Crystal, Case, Theory, Remark, Energy change of the overall reaction per etched atom [eV]
"a-Al₂O₃ surface, F surface density 7.2 nm⁻²", "reaction Al* + 3 F* + H2(g) → Al vacancy + AlHF2(g) + HF(g) at a top Al atom (originally bonded to 2 O and 2 F), periodic surface cell, 1.11 nm² in area", r2SCAN+rVV10, "this method missed its lab check on which materials etch; one patch of a glass that a learned potential made; the surface is metastable, as it has a lower form", 4.95
"fluorinated β-Ga₂O₃(010), θ(F) = 11.6 nm⁻²", "reaction Ga* + 3 F* + 2 Htfac(g) → Ga vacancy + GaF(tfac)2(g) + 2 HF(g) (tfac = trifluoroacetylacetonate) at a top Ga atom (originally bonded to 3 F and 2 O), periodic surface cell, 1.37 nm² in area", HSE06-D3(BJ)//r2SCAN+rVV10, "r2SCAN+rVV10 missed its lab check on which materials etch; the surface is metastable, as it has a lower form", 3.34